## ZrSi₂ (Cmcm, no. 63), Fe_Si (next to 2 Si and 6 Zr), site fraction 1/36
HSE06 results
substitution energy E_sub: 0.7 eV

## HfNb2TiO8 (Pm), N substituting for O (site 1 of 8), 1 in 16
HSE06 results
remark: doubtful
substitution energy E_sub: 1.9 eV

## α-PbO₂ (Pbcn, no. 60), Ni_Pb, site fraction 1/8
r2SCAN+rVV10 results
substitution energy E_sub: 1.7 eV

## ilmenite-type ZnGeO₃ (R3̄, no. 148), Pb_Zn, site fraction 1/8
r2SCAN+rVV10 results
substitution energy E_sub: 2.9 eV

## Sn₂Ge₃Si₃ (Amm2, no. 38), Pb_Sn, site fraction 1/8
optB88-vdW results
remark: doubtful: it includes the strain energy of another functional's geometry
substitution energy E_sub: 0.8 eV

## MgCoF₅ (C2/c, no. 15), Au_Mg, site fraction 1/8
r2SCAN+rVV10 results
remark: not the ground state
substitution energy E_sub: 9.2 eV

## Hf₂GaC (R3m, no. 160), Ge_Ga, site fraction 1/7
PET-MAD-S 1.6 (machine-learned potential) results
substitution energy E_sub: -0.3 eV

## GeSb₄STe₆ (P3̄m1, no. 164), Bi_Sb (next to 6 Te), site fraction 1/12
LDA results
remark: doubtful: it includes the strain energy of another functional's geometry
substitution energy E_sub: -0.2 eV

## Sn3Te (P4/mmm), S substituting for Te, 1 in 8
WC results
remark: doubtful: it includes the strain energy of another functional's geometry
substitution energy E_sub: -0.2 eV

## Pb₈Se₅Te₃ (C2/m, no. 12), Sb_Te (site 1 of 2), site fraction 1/9
r2SCAN+rVV10 results
substitution energy E_sub: 1.6 eV

## Sr2Zn2Sb2O (P63/mmc), Al substituting for Zn, 1 in 12
PBEsol results
substitution energy E_sub: 0.0 eV

## Ti₅Nb₃C₂N₆ (Pm, no. 6), Sb_Nb (next to 1 C and 5 N), site fraction 1/6
r2SCAN results
substitution energy E_sub: 6.6 eV

## MgAg₂SiS₄ (I4̄2m, no. 121), Bi_Si, site fraction 1/4
AM05 results
remark: doubtful: it includes the strain energy of another functional's geometry
substitution energy E_sub: 2.5 eV

## AlB₂P₃ (P6₃mc, no. 186), Si_B (site 2 of 2), site fraction 1/16
rev-vdW-DF2 results
remark: doubtful: it includes the strain energy of another functional's geometry
substitution energy E_sub: 1.2 eV

## HfSi₂ (C2/c, no. 15), Sn_Si (next to 4 Hf and 4 Si), site fraction 1/20
PET-OMat-S (machine-learned potential) results
substitution energy E_sub: 0.8 eV

## PdP₃ (Im3̄, no. 204), As_P, site fraction 1/24
HSE06 results
remark: doubtful: it includes the strain energy of another functional's geometry
substitution energy E_sub: 0.2 eV

## Ga₂Te₅ (I4/m, no. 87), Hg_Ga, site fraction 1/16
PBEsol results
substitution energy E_sub: 1.1 eV

## Al₇P₅As₂ (Cm, no. 8), Sn_Al (site 6 of 7), site fraction 1/21
r2SCAN results
remark: doubtful
substitution energy E_sub: 2.3 eV

## Nb₆Zn₇ (R3̄m, no. 166), In_Zn (6-fold site), site fraction 1/28
HSE06 results
substitution energy E_sub: 0.2 eV

## A15 Nb₃Rh, Ti_Nb, site fraction 1/24
HSE06 results
remark: doubtful: it includes the strain energy of another functional's geometry
substitution energy E_sub: -0.3 eV

## thortveitite-type In₂Ge₂O₇ (C2/m, no. 12), Si_Ge, site fraction 1/6
vdW-DF3-opt2 results
substitution energy E_sub: -3.7 eV

## Ta₂Co (I4/mcm, no. 140), Pd_Co, site fraction 1/8
r2SCAN results
substitution energy E_sub: 0.3 eV

## NbMo4Pt2Cu (P-4m2), Ag substituting for Cu, 1 in 4
r2SCAN results
substitution energy E_sub: 0.9 eV

## Cu₆InO₈ (I4/mmm, no. 139), S_O, site fraction 1/16
MACE-MPA-0 (machine-learned potential) results
substitution energy E_sub: 2.3 eV